First-principles data

According to r²SCAN+rVV10, a surface O atom (bonded to Zn and Ga, and to C of the adsorbate; 0.5 Å below the adsorbate-free surface's top heavy atom) beside intact adsorbed C2H4 on InGaZnO4 (amorphous, 6.9 surface OH per nm²) (surface coverage 0.86 nm⁻²) (remark: one small patch, and a learned potential made the glass; the surface is metastable, as it has a lower form; a bond of the surface opens) has an O–Zn bond length of 1.92 Å, an O–Ga bond length of 1.97 Å and a substrate–adsorbate bond distance d(O–C) of 1.44 Å.